Calculated properties

polar orthorhombic (Pca21) HfO2 with Gd on 3.12% of the cation sites, Sc on 3.12% of the cation sites and compensating vacancies on 1.56% of the O sites, stress-free, one quasi-random Hf30GdScO63 cell, uniform polarization reversal with oxygen crossing the cation planes, through Pbcm | r²SCAN+rVV10 (remark: not checked against measurements) | energy barrier to polarisation reversal, ΔE_b: 164.8 meV per formula unit | E_reversed − E_initial (dopants fixed in place): 3.5 meV per formula unit | c-axis spontaneous polarization, half the polarization change on switching: 67.2 μC cm⁻²
wurtzite AlN with La on 16.7% of the cation sites, (0001) film at -3% biaxial strain, one quasi-random Al40La8N48 cell, uniform polarization reversal through the layered hexagonal structure | r²SCAN+rVV10 (remark: not checked against measurements) | energy barrier to polarisation reversal, ΔE_b: 498.7 meV per formula unit | E_reversed − E_initial (dopants fixed in place): 10.4 meV per formula unit | c-axis spontaneous polarization, half the polarization change on switching: 136.1 μC cm⁻²
La-substituted wurtzite Al0.75Sc0.25N (16.7% cation-site substitution), (0001) film, biaxial strain ε = -1%, one Al28Sc12La8N48 quasirandom cell, lowest-lying unconstrained +P to −P path found, 48 f.u. | r2SCAN (remark: not checked against measurements; the path passes a structure below both polar states; the saddle is unconfirmed) | energy barrier to polarisation reversal, ΔE_b: 18.9 meV per formula unit
wurtzite GaN with Sc on 33.3% of the cation sites, (0001) film at +1% biaxial strain, one quasi-random Ga32Sc16N48 cell, lowest unconstrained path found for polarization reversal in 48 formula units | HSE06 on r²SCAN+rVV10 geometries (remark: not checked against measurements) | energy barrier to polarisation reversal, ΔE_b: 74.9 meV per formula unit
B-substituted wurtzite Al0.75Sc0.25N (8.33% cation-site substitution), cell relaxed to zero stress, single Al32Sc12B4N48 SQS, lowest-energy polarization inversion path found with no imposed uniformity, 48 f.u. | r²SCAN+rVV10 (remark: not checked against measurements) | energy barrier to polarisation reversal, ΔE_b: 48.8 meV per formula unit
lanthanum- and titanium-doped Pca2_1 ZrO2 with the two dopants on 6.25% and 3.12% of the cation sites respectively and 1.56% of the O sites vacant for charge compensation, fully relaxed, one Zr29La2TiO63 SQS, uniform shift-across (SA) switching path through Pbcm, O passing through the cation planes | r2SCAN (remark: not checked against measurements) | energy barrier to polarisation reversal, ΔE_b: 129.3 meV per formula unit | E_reversed − E_initial (dopants fixed in place): 6.1 meV per formula unit | c-axis spontaneous polarization, half the polarization change on switching: 69.3 μC cm⁻²
polar Pca2₁ phase of ZrO2 with 6.25 cat.% Sc and compensating vacancies on 1.56% of O sites, film orientation (001), biaxial strain -2%, one Zr30Sc2O63 SQS, switching path: uniform, via Pbcm, oxygen through the cation planes | PBEsol (remark: not checked against measurements) | energy barrier to polarisation reversal, ΔE_b: 118.7 meV per formula unit | E_reversed − E_initial (dopants fixed in place): 1.4 meV per formula unit | c-axis spontaneous polarization, half the polarization change on switching: 65.3 μC cm⁻²
polar orthorhombic (Pca21) HfO2 with Si on 6.25% of the cation sites, (001) film at +1% biaxial strain, one quasi-random Hf30Si2O64 cell, uniform polarization reversal through the tetragonal structure | r²SCAN+rVV10 (remark: not checked against measurements; the polar phase is strongly distorted; the tetragonal structure is distorted) | energy barrier to polarisation reversal, ΔE_b: 26.4 meV per formula unit | E_reversed − E_initial (dopants fixed in place): 14.5 meV per formula unit | c-axis spontaneous polarization, half the polarization change on switching: 35.7 μC cm⁻²
wurtzite GaN with Y on 8.33% of the cation sites, (0001) film at 0% biaxial strain, one quasi-random Ga44Y4N48 cell, uniform polarization reversal through the layered hexagonal structure | HSE06 on r²SCAN+rVV10 geometries (remark: not checked against measurements) | energy barrier to polarisation reversal, ΔE_b: 505.6 meV per formula unit
ZrO2:Ti (Pca2₁, Ti on 6.25% of cation sites), biaxially strained (+1%) (111) film, single Zr30Ti2O64 SQS, coherent polarization reversal by exchange of the polar and nonpolar spacer layers | LDA (remark: not checked against measurements) | energy barrier to polarisation reversal, ΔE_b: 32.4 meV per formula unit | E_reversed − E_initial (dopants fixed in place): 0.0 meV per formula unit | c-axis spontaneous polarization, half the polarization change on switching: 53.3 μC cm⁻²
La-substituted wurtzite GaN (33.3% cation-site substitution), (0001) film, biaxial strain ε = +1%, one Ga32La16N48 quasirandom cell, lowest-lying unconstrained +P to −P path found, 48 f.u. | HSE06 on r²SCAN+rVV10 geometries (remark: not checked against measurements; the path passes a structure below both polar states) | energy barrier to polarisation reversal, ΔE_b: 25.2 meV per formula unit
polar orthorhombic (Pca21) ZrO2, (111) film at -2% biaxial strain, uniform polarization reversal through the tetragonal structure | HSE06 on r²SCAN+rVV10 geometries (remark: not checked against measurements) | energy barrier to polarisation reversal, ΔE_b: 29.2 meV per formula unit
wurtzite GaN with Zn on 4.17% of the cation sites and Zr on 4.17% of the cation sites, stress-free, one quasi-random Ga44Zn2Zr2N48 cell, lowest unconstrained path found for polarization reversal in 48 formula units | r2SCAN (remark: not checked against measurements) | energy barrier to polarisation reversal, ΔE_b: 109.8 meV per formula unit
calcium- and zirconium-codoped wurtzite GaN, with 8.33% and 8.33% of cation sites occupied, respectively, cell relaxed to zero stress, single Ga40Ca4Zr4N48 SQS, lowest-energy polarization inversion path found with no imposed uniformity, 48 f.u. | HSE06 on r²SCAN+rVV10 geometries (remark: not checked against measurements) | energy barrier to polarisation reversal, ΔE_b: 84.2 meV per formula unit
25% Zr-substituted polar orthorhombic HfO2 (Pca21) with layer-by-layer dopant filling of adjacent cation planes normal to b, homogeneous switching via polar/spacer layer exchange, stress-free Hf24Zr8O64 cell | HSE06 on r²SCAN+rVV10 geometries (remark: not checked against measurements; may be too low, as this method's own top may lie elsewhere; another path to the same state is lower) | energy barrier to polarisation reversal, ΔE_b: 49.6 meV per formula unit
AlN (wurtzite, P6_3mc), +1% biaxially strained (0001) film, concerted polarization flip through the flat-layered hexagonal structure | r²SCAN+rVV10 (remark: not checked against measurements) | energy barrier to polarisation reversal, ΔE_b: 356.3 meV per formula unit
polar Pca2₁ phase of ZrO2 with 3.12 cat.% Sr and compensating vacancies on 1.56% of O sites, film orientation (001), biaxial strain +1%, one Zr31SrO63 SQS, switching path: uniform, via Pbcm, oxygen through the cation planes | PBEsol (remark: not checked against measurements) | energy barrier to polarisation reversal, ΔE_b: 136.3 meV per formula unit | E_reversed − E_initial (dopants fixed in place): -0.1 meV per formula unit | c-axis spontaneous polarization, half the polarization change on switching: 65.8 μC cm⁻²
polar Pca2₁ phase of Hf0.5Zr0.5O2 with 6.25 cat.% Gd and compensating vacancies on 1.56% of O sites, (111) film, -3% biaxial strain, Hf15Zr15Gd2O63 SQS cell, homogeneous polarization switching via the tetragonal phase | r²SCAN+rVV10 (remark: not checked against measurements) | energy barrier to polarisation reversal, ΔE_b: 40.4 meV per formula unit | E_reversed − E_initial (dopants fixed in place): 28.5 meV per formula unit | c-axis spontaneous polarization, half the polarization change on switching: 52.3 μC cm⁻² | P_s along the film normal: 31.5 μC cm⁻²
Nd-substituted wurtzite GaN (8.33% cation-site substitution), cell relaxed to zero stress, single Ga44Nd4N48 SQS, lowest-energy polarization inversion path found with no imposed uniformity, 48 f.u. | PBEsol (remark: not checked against measurements) | energy barrier to polarisation reversal, ΔE_b: 88.6 meV per formula unit
wurtzite Al0.67Sc0.33N doped with Zn on 18.8% of cation sites and charge-compensated by vacancies on 6.25% of the N sites, stress-free, one Al23Sc16Zn9N45 SQS, homogeneous ferroelectric reversal along the path through the layered-hexagonal nonpolar reference | LDA (remark: not checked against measurements) | energy barrier to polarisation reversal, ΔE_b: 23.8 meV per formula unit | E_reversed − E_initial (dopants fixed in place): 2.3 meV per formula unit
In-substituted wurtzite AlN (16.7% cation-site substitution), biaxially strained (-2%) (0001) film, single Al40In8N48 SQS, coherent polarization reversal through the layered hexagonal phase | r²SCAN+rVV10 (remark: not checked against measurements) | energy barrier to polarisation reversal, ΔE_b: 663.6 meV per formula unit | E_reversed − E_initial (dopants fixed in place): 0.4 meV per formula unit | c-axis spontaneous polarization, half the polarization change on switching: 139.9 μC cm⁻²
Mg-substituted wurtzite ZnO (16.7% cation-site substitution), biaxially strained (-2%) (0001) film, single Zn40Mg8O48 SQS, coherent polarization reversal through the layered hexagonal phase | LDA (remark: not checked against measurements) | energy barrier to polarisation reversal, ΔE_b: 346.2 meV per formula unit | E_reversed − E_initial (dopants fixed in place): -0.1 meV per formula unit
wurtzite Al0.67Sc0.33N with Mg on 6.25% of the cation sites and compensating vacancies on 2.08% of the N sites, stress-free, one quasi-random Al29Sc16Mg3N47 cell, uniform polarization reversal through the layered hexagonal structure | PBEsol (remark: not checked against measurements) | energy barrier to polarisation reversal, ΔE_b: 50.3 meV per formula unit | E_reversed − E_initial (dopants fixed in place): 16.9 meV per formula unit
wurtzite ZnO with Na on 25% of the cation sites and Ga on 25% of the cation sites, stress-free, one quasi-random Zn24Na12Ga12O48 cell, uniform polarization reversal through the layered hexagonal structure | PBEsol (remark: not checked against measurements) | energy barrier to polarisation reversal, ΔE_b: 58.5 meV per formula unit | E_reversed − E_initial (dopants fixed in place): -2.7 meV per formula unit | c-axis spontaneous polarization, half the polarization change on switching: 78.5 μC cm⁻²